crystal, system, method, remark, calculated Γ–Γ gap of the periodic cell in the product configuration [eV]
amorphous-phase Zn2SiO4, "reaction Si-O + HCl → Si-Cl + H-O of one molecule with one Si-O bond, single typical site, bond length 1.61 Å, target Si coordination: 4 O, leaving O coordination: 1 Si and 2 Zn, angles to the bond at O: 108°, 143°", PBE0-D3(BJ) on r2SCAN+rVV10 geometries, a learned potential made the glass; the molecule falls apart with no barrier; the attacked bond doesn't fully break, 4.84